First-principles data

compound	symmetry	system	method	result
monoclinic CsRbK4Br6	C2/m	-	GGA-PBEsol	volume 38 Å³/atom
hexagonal Ta2Fe3Sn	P63/mmc	neutral Sn-site vacancy (V_Sn), 36-atom cell, from the pure elements	GGA-PBEsol	formation energy 2.3 eV
orthorhombic CaNiAl	Pbcm	(010) surface, 15.0 Å film	SevenNet-l3i5 (machine-learned potential)	surface energy 1.2 J/m2
Mg2Cd3S2Se3	Cm	(010) surface, 8.4 Å film	HSE	calculated smallest direct gap 2.970 eV